DFT results

We ran DFT-HSE06 on the (1 0 0) face of Na3Tl2Br5 (C2/m, #12) (18.9 Å thick layer) and found that its conduction band minimum below the vacuum level is 2.54 eV. We ran MS1 on Bi substituting for Ta (site 1 of 2) in Ta2TiSiC4 (P3m1) (1 in 8) and found that its D(E) averaged from about 0.4 eV below to about 0.4 eV above E_F is 0.327 states/eV per atom.